DFT results

We ran HSE06 hybrid DFT on interstitial H near the interface of SiO2 on Si(001) (model 2) (0.1 Å into the Si from interface 1, bonded to 2 Si at charge +1, bonded to 1 Si at charge -1) (remark: one site in one model; a metastable level; includes a wider rearrangement of the stack; its rebonding leaves an atom further out short of a bond; its depth differs with its charge; this method missed its lab check) and found that its defect level (+1/0) above E_V of silicon is 0.83 eV, its trap depth below the Si conduction band, +1/0 transition is 0.29 eV, its thermodynamic transition level ε(+1/0) relative to the valence band maximum of amorphous SiO2 is 4.60 eV and its trap depth below the conduction band of amorphous SiO2, +1/0 transition is 2.87 eV.